{"formula": "pre-reaction complex of the gas-phase protolysis SnCl₄ + HN(CH₃)₂ → Sn(N(CH₃)₂)Cl₃ + HCl", "case": "total electron spin 0", "xc": "PBE0-D3(BJ)//ωB97X-D3(BJ)", "remark": "not checked against measurements", "enthalpy at 298 K relative to the separated reactants [kJ/mol]": -80.0}